Calculated properties

Mg3La (P63/mmc), (0001) surface, 5.2 Å film; sX-LDA; E_vac − EF: 3.40 eV
HfVS₂Se₂ (Pm), two-dimensional crystal, 1 layer; r²SCAN+D3(BJ) (remark: doubtful); E_vac − EF: 5.97 eV
La2Pd2Te (P4/mbm), (100) surface, 3.9 Å film; r2SCAN; E_vac − EF: 3.40 eV
TiTaSb (I4/mmm), (001) surface, 21.4 Å film; PBEsol; E_vac − EF: 3.60 eV
Ni3Fe (P4/nmm), (100) surface, 7.3 Å film; BLYP; E_vac − EF: 3.77 eV
CuWO4 (P21/c), (001) surface, 10.5 Å film; PBEsol (remark: not the ground state; doubtful); E_vac − EF: 6.41 eV
Fe3Al4 (I4/mmm), (100) surface, 4.5 Å film; HISS (remark: doubtful: the cells may be in different spin or electronic states, so their differences needn't come from the stated change); E_vac − EF: 3.97 eV
Pd2Cu3Ga8 (Cmmm), (010) surface, 18.4 Å film; r²SCAN+SOC (remark: doubtful); E_vac − EF: 4.41 eV
Ge₃C (R3̄m), (112̄0) slab, 9.1 Å film; BEEF-vdW; E_vac − EF: 4.67 eV
La₂Ir (P3̄m1), (101̄0) slab, 7.3 Å film; rev-vdW-DF2; E_vac − EF: 2.87 eV
Zr₅In₃, thin (110)-oriented layer, about 8 Å thick ({101} on the underlying tetragonal axes); HSE12; E_vac − EF: 4.21 eV
Y3CuO (Cmcm), (100) surface, 3.6 Å film; PBEsol; E_vac − EF: 2.90 eV
Ti₃Mo₂Pt (Cmmm), (010) slab, 6.6 Å film; HSE06; E_vac − EF: 4.35 eV
BaNiGa₂ (Cmcm), (001) slab, 7.1 Å film; PBEsol; E_vac − EF: 3.44 eV
Rh₃Al (I4/mmm), (100) slab, 5.7 Å film; HSE06 (remark: doubtful: the k-mesh, or the interpolation on it, may be too coarse); E_vac − EF: 4.89 eV
ZrCuSn (P6̄m2), (112̄0) slab, 6.6 Å film; r2SCAN; E_vac − EF: 4.23 eV